Simulation summary

The N 1s core level of InAl2N3 (space group Cmc21) (reference: TiN, in space group 225) was studied in r2SCAN, where its binding energy with respect to the top of the valence band equals 394.73 eV, its BE shift equals -2.44 eV, its initial-state core-level shift equals -3.52 eV and its final-state contribution to the CLS equals 1.08 eV. The arsenic 3d5/2 core state in CaMg2As2 (space group #164) was studied in HSE06, where its binding energy with respect to the top of the valence band equals 39.31 eV. Within r2SCAN, the zinc 2p core state in Zn(H2PO2)2 (space group #51) (reference: zinc, in space group 194) is found to have a binding energy with respect to the top of the valence band of 1019.67 eV, a BE shift of -2.13 eV, an initial-state core-level shift of -4.94 eV and a final-state contribution to the CLS of 2.80 eV. The copper 2p3/2 core state in T′-phase La2CuO4 was studied in HSE06, where its binding energy with respect to the top of the valence band equals 929.60 eV. The selenium 3d core state in Zn4TeSe3 (space group #215) (reference: 2H-NbSe2, in space group 194) was studied in r2SCAN, where its binding energy with respect to the top of the valence band equals 53.63 eV, its BE shift equals 0.53 eV, its initial-state core-level shift equals -0.20 eV and its final-state contribution to the CLS equals 0.73 eV. The oxygen 1s core state in CaC2-type BaO2 (reference: IrO2, in space group 136) was studied in r2SCAN, where its binding energy with respect to the top of the valence band equals 530.57 eV, its BE shift equals 0.57 eV, its initial-state core-level shift equals -1.43 eV and its final-state contribution to the CLS equals 2.00 eV. The bismuth 4f core state in BiS2 (space group #12) (reference: bismuth, in space group 166) was studied in r2SCAN, where its binding energy with respect to the top of the valence band equals 157.66 eV, its BE shift equals 0.66 eV, its initial-state core-level shift equals 0.22 eV and its final-state contribution to the CLS equals 0.44 eV. Within r2SCAN, the copper 2p core state in chalcopyrite CuAlS2 (reference: copper, in space group 225) is found to have a binding energy with respect to the top of the valence band of 932.27 eV, a BE shift of -0.43 eV, an initial-state core-level shift of -1.68 eV and a final-state contribution to the CLS of 1.24 eV. Within r2SCAN, the zinc 2p core state in ZnTe (space group #181) (reference: zinc, in space group 194) is found to have a binding energy with respect to the top of the valence band of 1021.89 eV, a BE shift of 0.09 eV, an initial-state core-level shift of -0.72 eV and a final-state contribution to the CLS of 0.81 eV. The oxygen 1s core state in wurtzite ZnO (space group #186) (reference: IrO2, in space group 136) was studied in r2SCAN, where its binding energy with respect to the top of the valence band equals 529.02 eV, its BE shift equals -0.98 eV, its initial-state core-level shift equals -2.43 eV and its final-state contribution to the CLS equals 1.44 eV. Within r2SCAN, the Ge 3d core level of stannite Cu2ZnGeS4 (space group I-42m) (reference: germanium, in space group 227) is found to have a binding energy with respect to the top of the valence band of 30.69 eV, a BE shift of 1.33 eV, an initial-state core-level shift of 1.19 eV and a final-state contribution to the CLS of 0.14 eV. The Sn 3d5/2 core level of chalcopyrite CdSnP2 (space group I-42d) was studied in HSE06, where its binding energy with respect to the top of the valence band equals 482.68 eV. The yttrium 3d5/2 core state in Y7ScO12 (space group #15) was studied in HSE06, where its binding energy with respect to the top of the valence band equals 152.79 eV. Within r2SCAN, the tungsten 4f core state in Ca3WO6 (space group #14) (reference: tungsten, in space group 229) is found to have a binding energy with respect to the top of the valence band of 33.02 eV, a BE shift of 1.62 eV, an initial-state core-level shift of 0.03 eV and a final-state contribution to the CLS of 1.59 eV. Within HSE06, the oxygen 1s core state in Lu2O3 (space group #206) is found to have a binding energy with respect to the top of the valence band of 526.33 eV. The strontium 3d5/2 core state in Sr2FeO3Br (space group #129) was studied in r2SCAN+U, where its binding energy with respect to the top of the valence band equals 132.10 eV. The yttrium 3d core state in Y4C3 (space group #220) (reference: yttrium, in space group 194) was studied in r2SCAN, where its binding energy with respect to the top of the valence band equals 155.40 eV, its BE shift equals -0.40 eV, its initial-state core-level shift equals -1.24 eV and its final-state contribution to the CLS equals 0.84 eV. Within r2SCAN, the antimony 3d core state in stibioclaudetite (SbAsO3) (space group #14) (reference: antimony, in space group 166) is found to have a binding energy with respect to the top of the valence band of 528.51 eV, a BE shift of 0.31 eV, an initial-state core-level shift of -1.48 eV and a final-state contribution to the CLS of 1.79 eV. Within r2SCAN+U, the P 2p3/2 core level of MnPO4 (space group Pnma) is found to have a binding energy with respect to the top of the valence band of 132.97 eV. The tungsten 4f7/2 core state in wolframite-type NiWO4 was studied in r2SCAN+U, where its binding energy with respect to the top of the valence band equals 33.71 eV. Within r2SCAN, the Cd 3d core level of defect chalcopyrite CdIn2Te4 (space group I-4) (reference: cadmium, in space group 194) is found to have a binding energy with respect to the top of the valence band of 404.65 eV, a BE shift of -0.55 eV, an initial-state core-level shift of -1.30 eV and a final-state contribution to the CLS of 0.75 eV. The sulfur 2p core state in Ag2In2TeS3 (space group #5) (reference: 2H-TaS2, in space group 194) was studied in r2SCAN, where its binding energy with respect to the top of the valence band equals 161.36 eV, its BE shift equals 0.55 eV, its initial-state core-level shift equals 0.19 eV and its final-state contribution to the CLS equals 0.36 eV. The lanthanum 3d5/2 core state in monoclinic La2SiO5 was studied in HSE06, where its binding energy with respect to the top of the valence band equals 826.98 eV. The boron 1s core state in MgB4 (space group #62) was studied in HSE06, where its binding energy with respect to the top of the valence band equals 188.12 eV. The oxygen 1s core state in beta-Cu2V2O7 (space group #15) (reference: IrO2, in space group 136) was studied in r2SCAN, where its binding energy with respect to the top of the valence band equals 528.64 eV, its BE shift equals -1.36 eV, its initial-state core-level shift equals -2.35 eV and its final-state contribution to the CLS equals 0.99 eV. The oxygen 1s core state in MgVO3 (space group #63) was studied in r2SCAN+U, where its binding energy with respect to the top of the valence band equals 529.86 eV. Within r2SCAN+U, the oxygen 1s core state in Ba2VO(PO4)2 (space group #15) is found to have a binding energy with respect to the top of the valence band of 530.16 eV. Within r2SCAN, the barium 3d core state in BaY2O4 (space group #62) (reference: barium, in space group 229) is found to have a binding energy with respect to the top of the valence band of 777.84 eV, a BE shift of -2.66 eV, an initial-state core-level shift of -4.39 eV and a final-state contribution to the CLS of 1.73 eV. Within HSE06, the In 3d5/2 core level of beta-InSe (space group P63/mmc) is found to have a binding energy with respect to the top of the valence band of 441.73 eV. Within r2SCAN, the silver 3d core state in AgPS3 (space group #12) (reference: silver, in space group 225) is found to have a binding energy with respect to the top of the valence band of 367.32 eV, a BE shift of -0.98 eV, an initial-state core-level shift of -2.06 eV and a final-state contribution to the CLS of 1.09 eV. The tin 3d5/2 core state in rutile SnO2 (space group #136) was studied in HSE06, where its binding energy with respect to the top of the valence band equals 481.07 eV. Within r2SCAN, the phosphorus 2p core state in skutterudite IrP3 (space group #204) (reference: CoP, in space group 62) is found to have a binding energy with respect to the top of the valence band of 130.10 eV, a BE shift of 0.60 eV, an initial-state core-level shift of 0.21 eV and a final-state contribution to the CLS of 0.39 eV.